formula  space group  method  bulk modulus [GPa]
NaMoO3  P21/c, no. 14  r2SCAN+U  133